DFT results

Q: What does r2SCAN meta-GGA give for arsenic-site palladium in tetragonal Cu3AsSe4 (I-42m) (1 in 4)?
A: The unit-cell edge length a is 5.554 angstrom, the lattice parameter c is 11.01 angstrom, the average nearest-neighbor distance at the 4-coordinate dopant site is 2.434 angstrom and the lattice volume change on a per-atom basis is -0.832 %.

Task: estimate the r2SCAN meta-GGA result for gallium-site lithium (5-fold site) in tetragonal LaZnGa3 (I4mm) (1 in 15).
Answer: unit-cell edge length a 4.340 angstrom, lattice parameter c 10.49 angstrom, average nearest-neighbor distance at the 5-coordinate dopant site 2.519 angstrom and lattice volume change on a per-atom basis -0.448 %

Task: estimate the r2SCAN meta-GGA result for monoclinic ZrSnS2Se2 (Cm).
Answer: unit-cell edge length a 13.28 angstrom, cell length b 7.518 angstrom and lattice parameter c 7.439 angstrom

Task: estimate the DFT (PBEsol) result for EuAu2Ge2 (Fmmm).
Answer: unit-cell edge length a 6.233 angstrom, cell length b 6.236 angstrom, lattice parameter c 10.36 angstrom, theoretical density 11.40 g/cm^3, average nearest-neighbour interatomic distance 2.682 angstrom and mean bond length at the Au site for 4-fold coordination 2.596 angstrom

Q: What does r2SCAN meta-GGA give for CaLa2CSn (Cmmm)?
A: The unit-cell edge length a is 7.356 angstrom, the cell length b is 7.358 angstrom, the lattice parameter c is 5.061 angstrom, the theoretical density is 5.438 g/cm^3, the average nearest-neighbour interatomic distance is 2.779 angstrom and the mean bond length at the C site for 6-fold coordination is 2.578 angstrom.

Task: estimate the r2SCAN meta-GGA result for WMo2CrN4 (P-6m2).
Answer: unit-cell edge length a 2.807 angstrom and lattice parameter c 11.20 angstrom

Task: estimate the r2SCAN meta-GGA result for Bi substituting for Ca in Ca3N2 (R-3c) (1 in 18).
Answer: unit-cell edge length a 6.166 angstrom, lattice parameter c 16.66 angstrom, average nearest-neighbor distance at the 4-coordinate dopant site 2.623 angstrom and lattice volume change on a per-atom basis 0.817 %

Task: estimate the DFT (PBEsol) result for niobium-site tin in monoclinic niobium tetratelluride (C2/c) (1 in 6).
Answer: unit-cell edge length a 9.263 angstrom, cell length b 9.161 angstrom, lattice parameter c 6.946 angstrom, average nearest-neighbor distance at the 8-coordinate dopant site 3.136 angstrom and lattice volume change on a per-atom basis 2.553 %